DFT results

- β-Si3N4(0001) with 6.0 NH2 and 6.0 NH per nm², etch step (*N)2(*NH)Si(OH) + H2O(g) + NH3(g) → (*N)(*NH)Si(OH)2 + *NH + NH3(g) (H2O breaking the Si-N back bond (to *N), with NH3 as the proton's relay), 1.50 nm² cell: rev-vdW-DF2//r2SCAN+rVV10 (remark: not checked against measurements; a better way to the gas may need less) desorption energy of the gaseous product 0.28 eV
- AlOF in amorphous form, ligand transfer F* + BBr3 → Br* + BFBr2, which hands Br to a top Al atom (originally bonded to 4 F and 2 O), 1.39 nm² supercell: rev-vdW-DF2//r2SCAN+rVV10 (remark: not checked against measurements; includes a rearrangement after desorption; one site of one small amorphous model; the starting site has a lower form) desorption energy of the gaseous product -0.49 eV
- bare α-quartz SiO2(0001), closed by siloxane bridges, etch step (*O)3SiF + HF(g) + HF(g) → (*O)2SiF2 + *OH + HF(g) (HF breaking the Si-O back bond, with a second HF as the proton's relay; once the site has reacted with 1 HF), 1.44 nm² cell: r2SCAN+rVV10 (remark: not checked against measurements; a better way to the gas may need less) desorption energy of the gaseous product 0.37 eV
- GaN(0001), with three Cl for every four top Ga atoms, ligand transfer Cl* + Hhfac → hfac* + HCl, which hands hfac to a top Ga atom (originally bonded to 3 N and 2 Cl), 1.05 nm² cell: HSE06-D3(BJ)//r2SCAN+rVV10 (remark: not checked against measurements; includes a rearrangement after desorption; other bonds change too; the polar slab has an unscreened field) desorption energy of the gaseous product 0.02 eV